Q: What does MACE-MPA-0 (machine-learned potential) give for BaSc2ZrO6 [#155] (remark: without LO-TO splitting)?
A: The top zone-centre optical mode is 704 cm-1.